Simulation summary

Crystal & Symmetry & Case & Method & Remark & Result \\
\hline
Zn6Ni & Cmcm & - & LDA & - & density of states within about 0.4 eV of the Fermi level 0.271 states/eV per atom \\
CeCs2I6 & Fm-3m & (111) face, 6.8 Å film & PBEsol & - & electron affinity 4.95 eV \\
BiSb3Se4Te2 & - & phosphorus on the tellurium site (P_Te) (next to 1 Bi and 5 Sb) in a sheet, 1 in 4 & LAK & doubtful & work function 5.66 eV \\
In2Pd3PtY2 & P3m1 & lead on the indium site (Pb_In) (next to 6 Pd), 1 in 8 & PET-MAD-S 1.6 (machine-learned potential) & - & substitution energy 0.48 eV \\
NiCuSrP2 & I-4m2 & - & SevenNet-l3i5 (machine-learned potential) & - & volume 16.2 Å³/atom \\
Al12WNb2Ti & Cmm2 & neutral niobium antisite on the aluminum site (Nb_Al) (next to 8 Al, 3 Nb and 1 W), 48-atom cell, from the pure elements & PBEsol & - & formation energy 1.36 eV \\
SnGe2Si5 & I-42m & - & optB88-vdW & - & onset of strong absorption (10 per μm) 1.772 eV; reflectance at 589 nm 48.34 %; refractive index at 589 nm 5.221; extinction coefficient at 589 nm 1.312; refractive index at 193 nm 0.772; extinction coefficient at 193 nm 2.390 \\
Mn2YPN & Cmcm & lanthanum on the yttrium site (La_Y), 1 in 6 & PBEsol+DMFT & - & largest lasting moment of a d shell in the paramagnet 0.956 μB; largest instantaneous moment of a d shell 2.194 μB \\
MoWNbS6 & P3m1 & vanadium on the niobium site, 1 in 4 & r2SCAN+D3(BJ)-ATM & - & density of states within about 0.4 eV of the Fermi level 0.152 states/eV per atom; spin polarisation near the Fermi level -6.52 %; net spin moment of the cell 2.187 μB; largest spin moment on one atom 1.295 μB \\
CoSmSb2 & P4/nmm & (100) face, 8.6 Å film & PBEsol & - & magnetic moment 1.44 μB/atom \\
In5P4As & R-3m & (11-20) surface, 3.9 Å film & PBEsol & - & density of states within about 0.2 eV of the Fermi level 0.324 states/eV per atom \\
In4N3P & Pm & C substituting for N (site 2 of 3), 1 in 12 & MACE-MPA-0+D3(BJ) (machine-learned potential) & - & substitution energy 1.73 eV \\